Compound	Symmetry	Functional	Result
KTlVCl4	I4mm	r2SCAN+U+rVV10	hole mass (in the ab plane) 5.3 m_e
ZrAuAl	Pnma	r2SCAN	field gradient Vzz (Zr) -5.57 ×10²¹ V/m²; field gradient's asymmetry (Zr) 0.08; quadrupole coupling size (Zr) 23.7 MHz; highest NQR line (Zr) 7.10 MHz; field gradient Vzz (Al) 1.88 ×10²¹ V/m²; field gradient's asymmetry (Al) 0.06